DFT results

We ran vdW-DF2 on the (11$\bar{2}$0) surface plane of ordered In$_{0.5}$Ga$_{0.5}$Sb$_{0.5}$As$_{0.5}$ in R3m (4.3 Å film) and found that its electron affinity is 3.79 eV.

We ran PBEsol+D3(BJ) on an isolated sheet of ordered InSe$_{0.5}$S$_{0.5}$ in Cm (2 layers) and found that its electron affinity is 3.75 eV.